Calculated properties

We ran r2SCAN+rVV10 on bis(cyclopentadienyl)cobalt adsorbed on a full inhibitor layer of acetylacetone (enol) (bound by Hacac → C5H7O2* + ½ H2; 2.5 per nm²), less one molecule per cell, on clean ruthenium (0001) surface (cell footprint 1.57 nm²) and found that its shortest distance from the molecule's C to the surface's Ru is 2.91 Å, its height of the precursor's Co above the undisturbed layer's top heavy atom is 2.1 Å and its net Bader charge of the adsorbed molecule is 0.30 e.